DFT results

r²SCAN gives Hf<sub>17</sub>Ge<sub>18</sub> (space group P2<sub>1</sub>) a ΔH<sub>f</sub> of -0.64 eV per atom.
r2SCAN+rVV10 gives BaTiN2 (space group P4/nmm, #129) a ΔH<sub>f</sub> of -1.60 eV per atom.
r²SCAN predicts that Sc<sub>7</sub>C<sub>5</sub> (space group C2/m) has a surface energy for the energetically favored orientation and termination of 0.94 J/m2 and an electron work function for the energetically most favorable surface orientation and termination of 3.31 eV.
HSE06 predicts that Gd<sub>3</sub>Mg<sub>2</sub>AlSi<sub>2</sub>O<sub>12</sub> (space group I4<sub>1</sub>/acd) has a theoretical E<sub>g</sub>^dir of 5.31 eV.
an optimally tuned hybrid (PBE-based) predicts that wolframite-type GaTaO<sub>4</sub> has an optimally tuned α<sub>SR</sub> of 24.6 % and a spatial spread of the Wannier orbital on which the hybrid functional is tuned of 1.05 Å².
r²SCAN predicts that Mo<sub>2</sub>Ga<sub>2</sub>C (space group P6<sub>3</sub>/mmc) has an atomic volume of 14.4 Å3/atom.
Experiment gives NaNbO3 (Pbcm) a formation enthalpy of -2.7277 eV/atom (298 K). HSE06+D3 gives NaNbO<sub>3</sub> (space group P2<sub>1</sub>2<sub>1</sub>2<sub>1</sub>) a ΔH<sub>f</sub> of -2.60 eV per atom.
the study of doping limits (r2SCAN+rVV10, against HSE06's band edges) predicts that MgSnN2 (space group P-4m2) has a Fermi-level limit for hole doping, measured upward from the top of the valence band of 1.28 eV and a depth of the n-type pinning level below the bottom of the conduction band of -0.92 eV.